Computed values

According to DFT-HSE06, an aluminum-on-silicon substitution adjacent to a phosphorus-on-silicon substitution in zircon-type ZrSiO4 (charge +1, spin 1/2, about Cs symmetry, nucleus: Si with 4 O at 1.62 to 1.63 Å, 3.54 Å from the atom with the most spin, mean of 2 alike) (remark: the isotropic part lacks core polarization) has an A_iso(²⁹Si) of 1.21 MHz and a ²⁹Si anisotropic HFCC A_aniso (A∥ = A_iso + 2A_aniso) of -0.32 MHz.

At the DFT-HSE06 level, a vanadium-on-silicon substitution in 4H-SiC (4H polytype, charge -1, spin 1, on the quasi-cubic site of Si, about C3v symmetry, nucleus: Si with 4 C at 1.84 to 1.90 Å, 3.09 Å from the atom with the most spin, mean of 6 alike) (remark: the isotropic part lacks core polarization) shows an A_iso(²⁹Si) of -15.3 MHz and a ²⁹Si anisotropic HFCC A_aniso (A∥ = A_iso + 2A_aniso) of -0.93 MHz.

According to DD-PBE0 on HSE06 geometries, a hafnium-on-silicon substitution adjacent to an oxygen-on-nitrogen substitution in beta-Si3N4 (charge 0, spin 1/2, on the N site with 3 Si at a mean 1.73 Å, about Cs symmetry, nucleus: Si with 1 O at 1.70 Å and 3 N at 1.70 to 1.75 Å, 2.96 Å from the atom with the most spin) (remark: this charge is never the stable one; the isotropic part lacks core polarization) has an A_iso(²⁹Si) of -11.6 MHz and a ²⁹Si anisotropic HFCC A_aniso (A∥ = A_iso + 2A_aniso) of -0.64 MHz.

According to r2SCAN on HSE06 geometries, a substitutional gold impurity adjacent to a substitutional selenium impurity in c-Si (charge +2, spin 1/2, about Cs symmetry, nucleus: Si with 4 Si at 2.35 to 2.37 Å, 7.82 Å from the atom with the most spin, mean of 2 alike) (remark: the isotropic part lacks core polarization) has an A_iso(²⁹Si) of -11.8 MHz and a ²⁹Si anisotropic HFCC A_aniso (A∥ = A_iso + 2A_aniso) of -2.69 MHz.